the gas-phase reaction SnEt4 + HF → SnEt3F + C2H6 was studied in r2SCAN-D4//PBE0-D3(BJ) (remark: not checked against measurements; the barrier from the reactants' complex may be much higher), where its Δ‡H (one step, 298 K, from separated reactants) equals 57.4 kJ/mol.
the gas-phase reaction RhCp(C2H4)2 + H2 → RhH(C2H4)2 + CpH was studied in CCSD(T)//PBE0-D3(BJ) (remark: not checked against measurements; the saddle lies below the separated products; oxidative addition wasn't searched), where its Δ‡H (one step, 298 K, from separated reactants) equals 174.8 kJ/mol.
Within ωB97M(2)//ωB97M-V, the gas-phase reaction SeMe2 + NH3 → SeMe(NH2) + CH4 (remark: not checked against measurements; the program warned about an electronic state; the barrier from the reactants' complex may be much higher) is found to have a Δ‡H (one step, 298 K, from separated reactants) of 371.9 kJ/mol.
the gas-phase reaction W(OMe)6 → WH(OMe)5 + HCHO was studied in PBE0-D3(BJ) (remark: not checked against measurements), where its enthalpy of activation at 298 K (one step) equals 229.4 kJ/mol and its ΔS‡ (298 K, 1 bar), one step equals -2 J/(mol K).
Within PW6B95-D3(BJ)//ωB97X-D3(BJ), the gas-phase reaction SiCl(CH3)3 + cyclo[NHSiH2NHSiH2] → Si(CH3)3(NHSiH2NHSiH2Cl) (second reactant: a molecular model of a silazane ring of two Si; surface modeled: silicon nitride) (remark: not checked against measurements; a structure keeps a stray imaginary mode) is found to have a singlet TS enthalpy relative to isolated reactants (T = 298 K) of 81.9 kJ/mol.
Within ωB97M-V//ωB97X-D3(BJ), the vapor-phase conversion of MoI₄ into MoH(NH₂)I₄ via NH₃ oxidative addition (remark: this method missed its lab check on activation energies) is found to have a H(TS) − H(separated reactants) at 298 K on the triplet (S = 1) surface of 191.5 kJ/mol.
the gas-phase conversion of Al(CH₃)₂Cl to Al(HCOO)(CH₃)₂ via protonolysis by HCOOH with release of HCl was studied in ωB97M-V//ωB97X-D3(BJ) (remark: this method missed its lab check on activation energies), where its singlet TS enthalpy relative to isolated reactants (T = 298 K) equals -21.8 kJ/mol.
Within CCSD(T)//ωB97X-D3(BJ), the addition WO₂Cl₂(g) + SiH₄(g) → WH(O)(SiH₃O)Cl₂(g) (remark: not checked against measurements; its basis overbinds saddles with such heavy atoms, so the barrier is probably too low) is found to have a singlet TS enthalpy relative to isolated reactants (T = 298 K) of 68.1 kJ/mol.
the gas-phase reaction ScH3 + H2O → ScH2(OH) + H2 was studied in r2SCAN-D4//PBE0-D3(BJ) (remark: not checked against measurements; the reactants first form a complex; the barrier from the reactants' complex may be much higher), where its Δ‡H (one step, 298 K, from separated reactants) equals -124.0 kJ/mol.
Within PBE0-D3(BJ), the gas-phase reaction Hf(OMe)4 + HF → HfF(OMe)3 + MeOH (remark: not checked against measurements; the reactants first form a complex; the barrier from the reactants' complex may be much higher) is found to have a Δ‡H (one step, 298 K, from separated reactants) of -42.7 kJ/mol and an entropy of activation at 298 K and 1 bar (elementary step, from separated reactants) of -132 J/(mol K).
the gas-phase protolysis Ru(C2H5)Cp(CO)2 + N2H4 → Ru(NH2NH)(C2H5)(CO)2 + CpH was studied in r2SCAN-D4//ωB97X-D3(BJ) (remark: the same calculation in ωB97M-V missed its lab check on activation energies; the saddle lies below the separated products; part of the path wasn't followed, so the barrier may be higher), where its singlet TS enthalpy relative to isolated reactants (T = 298 K) equals 64.2 kJ/mol.
the addition WOCl₄(g) + NH₃(g) → W(NH₂)(OH)Cl₄(g) was studied in PW6B95-D3(BJ)//ωB97X-D3(BJ) (remark: not checked against measurements), where its singlet TS enthalpy relative to isolated reactants (T = 298 K) equals 119.8 kJ/mol.
the gas-phase reaction Hf(MeCp)2(CH3)2 + cyclo[OSiH2OSiH2OSiH2] → Hf(OSiH2OSiH2OSiH2CH3)(MeCp)2(CH3) (second reactant: a molecular model of a siloxane ring of three Si; surface modeled: silica) was studied in PBE0-D3(BJ)//ωB97X-D3(BJ) (remark: not checked against measurements), where its singlet TS enthalpy relative to isolated reactants (T = 298 K) equals 66.2 kJ/mol.
the gas-phase reaction MoO2Cl2 + C6H5OH → MoO2(OC6H5)Cl + HCl (second reactant: a molecular model of a phenolic hydroxyl; surface modeled: an oxidised carbon mask, or a resist) was studied in r2SCAN-D4//ωB97X-D3(BJ) (remark: not checked against measurements), where its singlet TS enthalpy relative to isolated reactants (T = 298 K) equals 31.7 kJ/mol.
the gas-phase reaction InCl2(OEt) → InHCl2 + MeCHO was studied in r2SCAN-D4//PBE0-D3(BJ) (remark: not checked against measurements), where its enthalpy of activation at 298 K (one step) equals 106.4 kJ/mol.
the gas-phase reaction Te(OMe)2 → TeH(OMe) + HCHO was studied in PBE0-D3(BJ) (remark: not checked against measurements), where its enthalpy of activation at 298 K (one step) equals 170.2 kJ/mol and its ΔS‡ (298 K, 1 bar), one step equals -9 J/(mol K).